DFT results

rev-vdW-DF2 gives atomic F on the Ru(10-10) surface (the most weakly bound atom of an adsorbed layer of 10.1 F atoms/nm² (7 per cell), with the others left on the surface, most stable site) a Δr$_{max}$ of the host atoms (due to all F in the cell) of 0.17 Å and a host-lattice strain energy per cell due to all F atoms of 0.52 eV.
rev-vdW-DF2 predicts that the TS for C penetration into the Al/Ru-terminated RuAl(110) surface (1.3 C atoms/nm², between its most stable site up to 2.15 Å deep and that 2.15 to 4.3 Å deep) has a max. host atom displacement of 0.87 Å and a lattice distortion energy of the host of 2.13 eV.
rev-vdW-DF2 gives atomic fluorine adsorbed on the Co–Si-terminated (100) surface of CoSi (the most weakly bound atom of an adsorbed layer of 5.1 F atoms/nm² (4 per cell), with the others left on the surface, most stable site) a Δr$_{max}$ of the host atoms (due to all F in the cell) of 0.16 Å and a host-lattice strain energy per cell due to all F atoms of 0.49 eV.
rev-vdW-DF2 gives the transition state for diffusion of B into the Al/Co-terminated CoAl(110) surface (1.5 B atoms/nm², between its most stable site on the surface and that up to 2.15 Å deep) a max. host atom displacement of 0.78 Å and a lattice distortion energy of the host of 1.70 eV.
rev-vdW-DF2 predicts that the TS for S penetration into the Al/Rh-terminated RhAl(110) surface (1.3 S atoms/nm², between its most stable site on the surface and that 2.15 to 4.3 Å deep) (remark: the saddle leads to a state with a displaced host atom) has a max. host atom displacement of 0.99 Å and a lattice distortion energy of the host of 4.39 eV.
rev-vdW-DF2 predicts that subsurface interstitial P under the ferromagnetic Ni(100) surface (1.8 P atoms/nm², most stable site 2.15 to 4.3 Å deep) has a max. host atom displacement of 0.42 Å and a lattice distortion energy of the host of 2.60 eV.
rev-vdW-DF2 gives the TS for O penetration into the Si/Ti-terminated Ti$_{5}$Si$_{3}$(0001) surface (the most weakly bound atom of an adsorbed layer of 10.4 O atoms/nm² (5 per cell), with the others left on the surface, between its most stable site up to 2.15 Å deep and that 2.15 to 4.3 Å deep) a Δr$_{max}$ of the host atoms (due to all O in the cell) of 0.54 Å and a host-lattice strain energy per cell due to all O atoms of 1.69 eV.
rev-vdW-DF2 gives interstitial fluorine beneath the stepped Rh(211) surface (1.4 F atoms/nm², most stable site 2.15 to 4.3 Å deep) (remark: metastable, as a structure with a displaced host atom lies lower) a max. host atom displacement of 0.44 Å and a lattice distortion energy of the host of 2.79 eV.
rev-vdW-DF2 gives the transition state for diffusion of N into the Al/Ni-terminated NiAl(110) surface (the most weakly bound atom of an adsorbed layer of 10.0 N atoms/nm² (7 per cell), with the others left on the surface, between its most stable site up to 2.15 Å deep and that 2.15 to 4.3 Å deep) (remark: the layer reconstructs the surface, and other reconstructions may be lower) a Δr$_{max}$ of the host atoms (due to all N in the cell) of 1.89 Å and a host-lattice strain energy per cell due to all N atoms of 6.77 eV.